wurtzite Al0.75Sc0.25N doped with 8.33% La on the cation sites, (0001)-oriented film at 0% biaxial strain, single Al32Sc12La4N48 special quasirandom structure by r2SCAN+rVV10 -> mean Born effective charge of nitrogen at right angles to the c axis -2.84 e, Z*_33(N), mean, with axis 3 along c -2.98 e
wurtzite GaN co-doped with Mg (16.7% of cation sites) and Si (16.7% of cation sites), (0001)-oriented film at -2% biaxial strain, single Ga32Mg8Si8N48 special quasirandom structure by r2SCAN+rVV10 -> mean Born effective charge of nitrogen at right angles to the c axis -2.57 e, Z*_33(N), mean, with axis 3 along c -2.71 e
wurtzite Al0.67Sc0.33N with Ca on 2.08% of the cation sites and O on 2.08% of the anion sites, cell and ions relaxed to zero stress, single Al31Sc16CaN47O SQS cell by r2SCAN+rVV10 -> mean Born effective charge of nitrogen at right angles to the c axis -2.76 e, Z*_33(N), mean, with axis 3 along c -2.92 e, mean Born effective charge of oxygen at right angles to the c axis -2.28 e, Z*_33(O), mean, with axis 3 along c -2.50 e
wurtzite AlN with Mg on 25% of the cation sites and Ta on 12.5% of the cation sites, (0001) film at -3% biaxial strain, one quasi-random Al30Mg12Ta6N48 cell by r2SCAN+rVV10 -> mean Born effective charge of nitrogen at right angles to the c axis -2.57 e, Z*_33(N), mean, with axis 3 along c -2.73 e
wurtzite AlN co-doped with Mg (16.7% of cation sites) and Ta (8.33% of cation sites), (0001)-oriented film at -3% biaxial strain, single Al36Mg8Ta4N48 special quasirandom structure by r2SCAN+rVV10 -> mean Born effective charge of nitrogen at right angles to the c axis -2.55 e, Z*_33(N), mean, with axis 3 along c -2.70 e
wurtzite AlN with Mg on 4.17% of the cation sites and Zr on 4.17% of the cation sites, stress-free, one quasi-random Al44Mg2Zr2N48 cell by r2SCAN+rVV10 -> mean Born effective charge of nitrogen at right angles to the c axis -2.57 e, Z*_33(N), mean, with axis 3 along c -2.74 e
wurtzite Ga0.75Sc0.25N doped with 2.08% B on the cation sites, cell and ions relaxed to zero stress, single Ga35Sc12BN48 SQS cell by r2SCAN+rVV10 -> mean Born effective charge of nitrogen at right angles to the c axis -2.77 e, Z*_33(N), mean, with axis 3 along c -2.92 e
wurtzite Al0.75Sc0.25N doped with 12.5% Y on the cation sites, cell and ions relaxed to zero stress, single Al30Sc12Y6N48 SQS cell by r2SCAN+rVV10 -> mean Born effective charge of nitrogen at right angles to the c axis -2.80 e, Z*_33(N), mean, with axis 3 along c -2.98 e
wurtzite Al0.75Sc0.25N doped with 4.17% B on the cation sites, cell and ions relaxed to zero stress, single Al34Sc12B2N48 SQS cell by r2SCAN+rVV10 -> mean Born effective charge of nitrogen at right angles to the c axis -2.70 e, Z*_33(N), mean, with axis 3 along c -2.87 e
wurtzite GaN co-doped with Zn (16.7% of cation sites) and Hf (16.7% of cation sites), (0001)-oriented film at -2% biaxial strain, single Ga32Zn8Hf8N48 special quasirandom structure by r2SCAN+rVV10 -> mean Born effective charge of nitrogen at right angles to the c axis -2.71 e, Z*_33(N), mean, with axis 3 along c -2.87 e
wurtzite Al0.75Sc0.25N with Ga on 16.7% of the cation sites, (0001) film at +2% biaxial strain, one quasi-random Al28Sc12Ga8N48 cell by r2SCAN+rVV10 -> mean Born effective charge of nitrogen at right angles to the c axis -2.72 e, Z*_33(N), mean, with axis 3 along c -2.91 e
wurtzite Al0.67Sc0.33N doped with 16.7% B on the cation sites, (0001)-oriented film at 0% biaxial strain, single Al24Sc16B8N48 special quasirandom structure by r2SCAN+rVV10 -> mean Born effective charge of nitrogen at right angles to the c axis -2.79 e, Z*_33(N), mean, with axis 3 along c -2.90 e
wurtzite AlN with Mg on 12.5% of the cation sites and Hf on 12.5% of the cation sites, with the dopants confined to every second basal plane, stress-free, Al36Mg6Hf6N48 cell by r2SCAN+rVV10 -> mean Born effective charge of nitrogen at right angles to the c axis -2.62 e, Z*_33(N), mean, with axis 3 along c -2.76 e
wurtzite GaN co-doped with Be (16.7% of cation sites) and Sn (16.7% of cation sites), cell and ions relaxed to zero stress, single Ga32Be8Sn8N48 SQS cell by r2SCAN+rVV10 -> mean Born effective charge of nitrogen at right angles to the c axis -2.62 e, Z*_33(N), mean, with axis 3 along c -2.77 e
wurtzite AlN co-doped with Mg (16.7% of cation sites) and Si (16.7% of cation sites), (0001)-oriented film at +3% biaxial strain, single Al32Mg8Si8N48 special quasirandom structure by r2SCAN+rVV10 -> mean Born effective charge of nitrogen at right angles to the c axis -2.53 e, Z*_33(N), mean, with axis 3 along c -2.69 e
wurtzite AlN co-doped with Mg (16.7% of cation sites) and Hf (16.7% of cation sites), (0001)-oriented film at -1% biaxial strain, single Al32Mg8Hf8N48 special quasirandom structure by r2SCAN+rVV10 -> mean Born effective charge of nitrogen at right angles to the c axis -2.63 e, Z*_33(N), mean, with axis 3 along c -2.81 e
wurtzite GaN co-doped with Zn (6.25% of cation sites) and Mo (2.08% of cation sites), cell and ions relaxed to zero stress, single Ga44Zn3MoN48 SQS cell by r2SCAN+rVV10 -> mean Born effective charge of nitrogen at right angles to the c axis -2.64 e, Z*_33(N), mean, with axis 3 along c -2.79 e
wurtzite Al0.75Sc0.25N:Zr with 18.8% cation-site substitution and 6.25% of cation sites vacant for charge compensation, cell and ions relaxed to zero stress, single Al24Sc12Zr9N48 SQS cell by r2SCAN+rVV10 -> mean Born effective charge of nitrogen at right angles to the c axis -2.90 e, Z*_33(N), mean, with axis 3 along c -3.23 e
wurtzite AlN co-doped with Mg (16.7% of cation sites) and Ti (16.7% of cation sites), (0001)-oriented film at +3% biaxial strain, single Al32Mg8Ti8N48 special quasirandom structure by r2SCAN+rVV10 -> mean Born effective charge of nitrogen at right angles to the c axis -2.65 e, Z*_33(N), mean, with axis 3 along c -2.91 e
wurtzite Al0.83Sc0.17N with In on 2.08% of the cation sites, stress-free, one quasi-random Al39Sc8InN48 cell by r2SCAN+rVV10 -> mean Born effective charge of nitrogen at right angles to the c axis -2.65 e, Z*_33(N), mean, with axis 3 along c -2.80 e
wurtzite AlN co-doped with Ga (8.33% of cation sites) and Gd (8.33% of cation sites), cell and ions relaxed to zero stress, single Al40Ga4Gd4N48 SQS cell by r2SCAN+rVV10 -> mean Born effective charge of nitrogen at right angles to the c axis -2.62 e, Z*_33(N), mean, with axis 3 along c -2.76 e
wurtzite Al0.75Sc0.25N with Si on 6.25% of the cation sites and compensating vacancies on 2.08% of the cation sites, (0001) film at -1% biaxial strain, one quasi-random Al32Sc12Si3N48 cell by r2SCAN+rVV10 -> mean Born effective charge of nitrogen at right angles to the c axis -2.70 e, Z*_33(N), mean, with axis 3 along c -2.84 e
wurtzite Al0.75Sc0.25N doped with 8.33% Ga on the cation sites, (0001)-oriented film at -3% biaxial strain, single Al32Sc12Ga4N48 special quasirandom structure by r2SCAN+rVV10 -> mean Born effective charge of nitrogen at right angles to the c axis -2.71 e, Z*_33(N), mean, with axis 3 along c -2.82 e
wurtzite AlN co-doped with Mg (8.33% of cation sites) and Hf (8.33% of cation sites), (0001)-oriented film at -1% biaxial strain, single Al40Mg4Hf4N48 special quasirandom structure by r2SCAN+rVV10 -> mean Born effective charge of nitrogen at right angles to the c axis -2.58 e, Z*_33(N), mean, with axis 3 along c -2.76 e
wurtzite AlN co-doped with Ga (8.33% of cation sites) and La (8.33% of cation sites), cell and ions relaxed to zero stress, single Al40Ga4La4N48 SQS cell by r2SCAN+rVV10 -> mean Born effective charge of nitrogen at right angles to the c axis -2.69 e, Z*_33(N), mean, with axis 3 along c -2.81 e
wurtzite AlN co-doped with Sr (25% of cation sites) and Ti (25% of cation sites), cell and ions relaxed to zero stress, single Al24Sr12Ti12N48 SQS cell by r2SCAN+rVV10 -> mean Born effective charge of nitrogen at right angles to the c axis -2.83 e, Z*_33(N), mean, with axis 3 along c -2.88 e
wurtzite AlN co-doped with Ca (8.33% of cation sites) and Ti (8.33% of cation sites), (0001)-oriented film at -3% biaxial strain, single Al40Ca4Ti4N48 special quasirandom structure by r2SCAN+rVV10 -> mean Born effective charge of nitrogen at right angles to the c axis -2.62 e, Z*_33(N), mean, with axis 3 along c -2.78 e
wurtzite Ga0.75Sc0.25N doped with 12.5% B on the cation sites, cell and ions relaxed to zero stress, single Ga30Sc12B6N48 SQS cell by r2SCAN+rVV10 -> mean Born effective charge of nitrogen at right angles to the c axis -2.76 e, Z*_33(N), mean, with axis 3 along c -2.94 e
wurtzite AlN co-doped with Mg (16.7% of cation sites) and Zr (16.7% of cation sites), (0001)-oriented film at +1% biaxial strain, single Al32Mg8Zr8N48 special quasirandom structure by r2SCAN+rVV10 -> mean Born effective charge of nitrogen at right angles to the c axis -2.69 e, Z*_33(N), mean, with axis 3 along c -2.89 e
wurtzite GaN with Li on 12.5% of the cation sites and Ti on 25% of the cation sites, stress-free, one quasi-random Ga30Ti12Li6N48 cell by r2SCAN+rVV10 -> mean Born effective charge of nitrogen at right angles to the c axis -2.76 e, Z*_33(N), mean, with axis 3 along c -2.96 e
wurtzite Al0.67Sc0.33N doped with 8.33% B on the cation sites, (0001)-oriented film at +1% biaxial strain, single Al28Sc16B4N48 special quasirandom structure by r2SCAN+rVV10 -> mean Born effective charge of nitrogen at right angles to the c axis -2.77 e, Z*_33(N), mean, with axis 3 along c -2.97 e
wurtzite Al0.75Sc0.25N doped with 12.5% In on the cation sites, cell and ions relaxed to zero stress, single Al30Sc12In6N48 SQS cell by r2SCAN+rVV10 -> mean Born effective charge of nitrogen at right angles to the c axis -2.72 e, Z*_33(N), mean, with axis 3 along c -2.88 e